* a parallel bilayer of H-MoTe2 sliding from AbA BcB to AbA CaC stacking, under a vertical pressure of 0.5 GPa, sites lettered from the bottom, anions in capitals: optB86b-vdW (remark: the same calculation in r2SCAN+rVV10 missed its lab check; sensitive to the choice of valence shells) width of a shear domain wall (Frenkel-Kontorova model) 2.98 nm
* parallel BN bilayer along the Ab Bc → Ab Ca sliding path, biaxially strained by +4%, stacking written from the bottom layer up, anion sites capitalized: rev-vdW-DF2 (remark: the same calculation in r2SCAN+rVV10 missed its lab check; sensitive to the choice of valence shells) width of a shear domain wall (Frenkel-Kontorova model) 6.41 nm
* antiparallel BL SnS2 in the AbC AcB → AbC BaC sliding transition, out-of-plane pressure of 4 GPa, stacking labeled bottom to top, anions in uppercase: rev-vdW-DF2 (remark: the same calculation in r2SCAN+rVV10 missed its lab check; sensitive to the choice of valence shells) width of a shear domain wall (Frenkel-Kontorova model) 1.97 nm
* a parallel bilayer of MoS2 sliding from AbA BcB to AbA CaC stacking, at +4% biaxial strain, sites lettered from the bottom, anions in capitals: r2SCAN+rVV10 (remark: this method missed its lab check) width of a shear domain wall (Frenkel-Kontorova model) 3.56 nm
* α-In2Se3 bilayer whose upper layer (4-fold side up) shifts laterally from BaCcB to CbAaC over an AbBcA lower layer (4-fold side down), biaxially strained by -4%, stacking written from the bottom layer up, anion sites capitalized: r2SCAN+rVV10 (remark: this method missed its lab check; a layer's own planes slip at some shifts, so it may keep its form only by symmetry) width of a shear domain wall (Frenkel-Kontorova model) 4.01 nm
* an antiparallel bilayer of SnSe2 sliding from AbC AcB to AbC BaC stacking, at -2% biaxial strain, sites lettered from the bottom, anions in capitals: r2SCAN+rVV10 (remark: this method missed its lab check) width of a shear domain wall (Frenkel-Kontorova model) 3.98 nm
* an antiparallel bilayer of HfSe2 sliding from AbC AcB to AbC BaC stacking, under a vertical pressure of 8 GPa, sites lettered from the bottom, anions in capitals: LDA (remark: the same calculation in r2SCAN+rVV10 missed its lab check) width of a shear domain wall (Frenkel-Kontorova model) 2.11 nm
* sliding vdW homobilayer of InSe (0° twist, initial stacking AbbA BccB, final stacking AbbA CaaC), biaxially strained by -4%, stacking written from the bottom layer up, anion sites capitalized: rev-vdW-DF2 (remark: the same calculation in r2SCAN+rVV10 missed its lab check; sensitive to the choice of valence shells) width of a shear domain wall (Frenkel-Kontorova model) 3.82 nm